Computed values

- cubic K3SbS4 (I-43m): r2SCAN+D3(BJ) (remark: doubtful: it includes the strain energy of another functional's geometry) formation energy -1.15 eV per atom
- InI (Cmcm), (001) surface, 9.4 Å film: BLYP electron affinity 3.23 eV
- cubic Sr3AsBr3 (Pm-3m): LAK calculated band gap 1.96 eV
- nickeline (NiAs), (11-20) surface plane, film thickness 7.3 Å: PBEsol density of states within about 0.4 eV of the Fermi level 0.636 states/eV per atom
- Li2ZnCdAs2 (P-4m2): PET-OMAD-S (machine-learned potential) elastic Debye temperature 326.4 K
- ReSSe (P-3m1), sheet, 1 layer: PBE+D3(BJ) work function 4.26 eV
- orthorhombic ordered GaP0.25Sb0.75 (Amm2), neutral hydrogen in an interstitial position (H(i)), 32-site supercell, all Δμ = 0 relative to the elemental phases: SevenNet-l3i5 (machine-learned potential) formation energy 0.48 eV
- trigonal Al2GaP3 (P3m1), cadmium-for-gallium substitution (Cd(Ga)), 1/4 substitution: LDA lattice constant a 3.841 Å, lattice constant c 9.492 Å, mean distance from the doped site to its 4 nearest neighbours 2.476 Å, change in volume per atom 1.491 %
- Ti3S4 (P63/m), (0001) surface, 8.4 Å film: PBEsol mean distance to the nearest neighbour 2.349 Å, distance between the film's outermost nuclei 7.377 Å, shortest distance between two atoms 2.291 Å
- monoclinic Bi2Sb2SeS3Te2 (Pm), 2D slab, 1 layer thick: PBE+D3(BJ) (remark: doubtful) electron affinity 4.65 eV
- hexagonal PtMg2Si (10-10) surface (P63/mmc), film thickness 3.7 Å: PET-OMat-S (machine-learned potential) surface energy 1.17 J/m²
- 1T-HfSe2 (P-3m1), 2D slab, 2 monolayers: HSE06@PBE calculated band gap 1.35 eV [lab value: HfSe2 (P-3m1): band gap 1.13 eV (n-type)]